[DFT-LDA] rhombohedral BeSnAs₂ (#160), (11-20) slab, 5.9 Å film: mean distance to the nearest neighbour = 2.318 Å, distance between the film's outermost nuclei = 4.535 Å, shortest distance between two atoms = 2.190 Å
[DFT (PBE)] β-PdZn (#123), (101) slab, 4.4 Å film: mean distance to the nearest neighbour = 2.621 Å, distance between the film's outermost nuclei = 2.456 Å, shortest distance between two atoms = 2.621 Å
[DFT (PBEsol)] FePd (P63/mmc), (10-10) surface, 7.0 Å film: mean distance to the nearest neighbour = 2.559 Å, distance between the film's outermost nuclei = 5.686 Å, shortest distance between two atoms = 2.474 Å
[DFT (PBEsol)] Co (Fm-3m), (001) surface, 5.2 Å film: mean distance to the nearest neighbour = 2.431 Å, distance between the film's outermost nuclei = 3.396 Å, shortest distance between two atoms = 2.431 Å
[r2SCAN meta-GGA] monoclinic BaSnS₂ (#14), (010) slab, 18.1 Å film: mean distance to the nearest neighbour = 2.699 Å, distance between the film's outermost nuclei = 15.38 Å, shortest distance between two atoms = 2.514 Å
[DFT (PBEsol)] tetragonal TiNbN₂ (#141), (001) slab, 6.4 Å film: mean distance to the nearest neighbour = 2.068 Å, distance between the film's outermost nuclei = 4.537 Å, shortest distance between two atoms = 1.947 Å
[r2SCAN meta-GGA] body-centered cubic Ra, (110) slab, 17.9 Å film: mean distance to the nearest neighbour = 4.517 Å, distance between the film's outermost nuclei = 14.76 Å, shortest distance between two atoms = 4.507 Å
[rev-vdW-DF2] tungstenite (WS₂) (#194), freestanding sheet, 3 layers: mean distance to the nearest neighbour = 2.417 Å, height between the outermost atoms = 15.61 Å, mean spacing of the layers = 6.226 Å